First-principles data

We ran hybrid DFT (HSE06) on a chlorine-on-oxygen substitution neighboring a scandium-on-zirconium substitution in monoclinic ZrO2 (charge -1, spin 1/2, on the O site with 3 Zr at a mean 2.09 Å, about C1 symmetry, nucleus: Zr with 7 O at 2.05 to 2.30 Å, 3.29 Å from the atom with the most spin) (remark: hardly checked against measurements for such a metal; much of the isotropic part may be the PAW potential's error; the isotropic part is numerically unsure by about 3 MHz; the orbital term is left out, and may be large; the isotropic part lacks core polarization) and found that its principal ⁹¹Zr hyperfine value (smallest in size) is 4.14 MHz, its principal ⁹¹Zr hyperfine value (middle in size) is 6.01 MHz and its principal ⁹¹Zr hyperfine value (largest in size) is 7.21 MHz.
When an O atom (neighbours Ga at 1.85 Å (which has 4 O), Ga at 1.85 Å (4 O), Zn at 1.99 Å (5 O)) in amorphous Ga-Zn oxide (Ga:Zn = 5:1) (defect-free, quenched sample 6, 1 eV broadening, energy scale calibrated to ZnO's measured peak) is calculated with r2SCAN with half a core hole (remark: not checked against measurements; a learned potential made the glass), the peak cross-section of the O K-edge absorption (1st of 3 peaks) is 0.91 Mb, the peak cross-section of the O K-edge absorption (2nd of 3 peaks) is 1.29 Mb and the peak cross-section of the O K-edge absorption (3rd of 3 peaks) is 0.54 Mb.
When intact adsorbed MeSO3H on bare W(110) (coverage 0.88 per nm²) is calculated with r2SCAN on r2SCAN+rVV10 geometries (remark: at best metastable, as a reacted form is lower), the work function with the adsorbate is 4.63 eV.
When gaseous TaCl3(OH) (name: trichloro(hydroxo)tantalum) is calculated with G0W0@ωB97X-D3(BJ)//ωB97X-D3(BJ) (remark: not checked against measurements), the binding energy of occupied level 1 (counted from the highest, with levels of like energy grouped) is 7.4 eV, the binding energy of occupied level 2 (counted from the highest, with levels of like energy grouped) is 11.7 eV, the binding energy of occupied level 3 (counted from the highest, with levels of like energy grouped) is 11.9 eV, the binding energy of occupied level 4 (counted from the highest, with levels of like energy grouped) is 12.0 eV, the binding energy of occupied level 5 (counted from the highest, with levels of like energy grouped) is 12.5 eV and the binding energy of occupied level 6 (counted from the highest, with levels of like energy grouped) is 12.8 eV.
We ran rev-vdW-DF2 with spin-orbit coupling on a 4-layer stack of GaS in AbbA CaaC AccA CaaC stacking (sites lettered from the bottom, anions in capitals) (remark: not checked against measurements) and found that its share of the conduction band minimum on layer 1 from the bottom is 19 %, its share of the conduction band minimum on layer 2 from the bottom is 30 %, its share of the conduction band minimum on layer 3 from the bottom is 31 % and its share of the conduction band minimum on layer 4 from the bottom is 20 %.
When the reaction C2H5* + H* → C2H6(g) (recombinative desorption) at two bonded surface atoms (In-C2H5 and P-H) on otherwise adsorbate-free InP(110) surface (cell cross-section 1.47 nm² parallel to the surface) is calculated with rev-vdW-DF2//r2SCAN+rVV10 (remark: not checked against measurements), the reaction energy (to the separated products) is -0.16 eV, the reaction energy (to the adsorbed products, before desorption) is -0.41 eV and the desorption energy of the gaseous product is 0.25 eV.
We ran TASK on r2SCAN geometries on MgZnO2 (Pmc21) with Hf on 3.12% of the Mg sites (6.6×10²⁰ cm⁻³) (ordered alloy, periodic array of neutral dopants, at the undoped r2SCAN lattice, no spin-orbit coupling) (remark: not checked against measurements) and found that its shift on doping of the lowest level into which the valence band edge splits is -0.047 eV, its spectral weight of the lowest level into which the valence band edge splits is 28 %, its shift on doping of the second-lowest level into which the valence band edge splits is 0.027 eV and its spectral weight of the second-lowest level into which the valence band edge splits is 57 %.
We ran r2SCAN+rVV10 on initially clean anatase TiO2(001) after adsorption of 3.1 HCl/nm² (simulation cell with a 1.28 nm² cross-section parallel to the surface) (remark: a rebuilt layer, which a real surface needn't reach; the starting surface has a lower form) and found that its number of broken back bonds in the cell is 3.
We ran r2SCAN+rVV10 on the band of the antisymmetric deformation of CH3 bonded to C (the higher in wavenumber of 2 such; 3 modes per cell) at the reacting site after the step ZnEt2 → ZnEt* + Et* on Ru(0001), with a quarter layer of O in hcp hollows (2×2) (1.0 nm² cell) (remark: not checked against measurements; the product may have lower forms) and found that its infrared intensity (per cell, field normal to the surface) is 0.7 km/mol.
When HCHO adsorbed on Ir(111) precovered with 1.9 (Cp) per nm² (1.61 nm² cell) is calculated with optB88-vdW//rev-vdW-DF2 (remark: the same calculation in rev-vdW-DF2 missed its lab check on clean surfaces; an adsorbed state may be short-lived; the layer has a lower arrangement that the search missed; the clean surface's cell may differ in width), the change in adsorption energy from the clean surface (positive if weaker) is 0.02 eV.
When a Si dangling bond (backed by two Si and one Ge, a model of the Pb1 centre) near the interface of SiO2 layer on Si0.5Ge0.5(001) strained to match silicon in-plane (1.0 Å into the Si0.5Ge0.5 from interface 1, total charge 0, reaction: Si• + HF → Si-F + H) is calculated with HSE06 + transition-state theory with a kT/h prefactor (remark: one path at one site in one model; a route with other bond changes is lower; the released atom ends up bonded, not free; not checked against measurements), the log10 of the zero-point-corrected forward rate per second (at 125 °C) is -8.0, the log10 of the zero-point-corrected forward rate per second (at 400 °C) is 0.8, the log10 of the zero-point-corrected reverse rate per second (at 125 °C) is -5.3 and the log10 of the zero-point-corrected reverse rate per second (at 400 °C) is 2.4.
We ran HSE06 on r2SCAN geometries on interstitial N at the perfect screw dislocation in Ge (Fd-3m) (Burgers vector 1/2⟨110⟩, line along ⟨110⟩, core structure: glide set, reconstructed with a double period, one defect per 16.1 Å of line) (remark: the same calculation in r2SCAN missed its lab check in Si; an electronic state is unsure) and found that its binding energy to the dislocation (positive if they attract, charge -1) is 2.02 eV.
When a lithium-on-zinc substitution neighboring a sodium-on-zinc substitution in B4 ZnO (charge -1, spin 1/2, about C1 symmetry, nucleus: Na with 4 O at 2.15 to 2.28 Å, part of the defect, 2.28 Å from the atom with the most spin) is calculated with hybrid DFT (HSE06) (remark: the isotropic part lacks core polarization), the isotropic ²³Na hyperfine coupling a is 0.58 MHz and the axial ²³Na hyperfine coupling b (A∥ = a + 2b) is 6.50 MHz.
When subsurface N interstitial in Al-terminated γ-TiAl(110) (indices of the four-atom cell, 1.5 N atoms/nm², most stable site up to 2.15 Å deep) is calculated with rev-vdW-DF2, the height of N above the clean surface's top atoms is -2.68 Å, the distance from N to the nearest Ti is 2.05 Å, the distance from N to the nearest Al is 2.06 Å and the Bader charge of N is -2.14 e.
When a single Ru adatom on Pt(111) with a quarter monolayer of C is calculated with r2SCAN+rVV10 (remark: the added element's arrangement is assumed), the distance to the nearest C atom (at the easiest hop's saddle) is 1.83 Å, the height above the clean surface's outermost atom (at the easiest hop's saddle) is 1.18 Å, the Bader charge (at the easiest hop's saddle) is 0.56 e and the magnitude of its Hirshfeld spin moment (at the easiest hop's saddle) is 1.50 μB.
We ran DD-PBE0 on HSE06 geometries on B on Ga's site next to interstitial Ga in wurtzite GaN (P63mc) (charge 0, spin 1/2, about Cs symmetry, nucleus: Ga with 3 N at 1.94 to 1.95 Å and 1 B at 2.00 Å, 2.99 Å from the atom with the most spin) (remark: the isotropic part lacks core polarization) and found that its isotropic ⁶⁹Ga hyperfine coupling a is 699 MHz and its axial ⁶⁹Ga hyperfine coupling b (A∥ = a + 2b) is 45.2 MHz.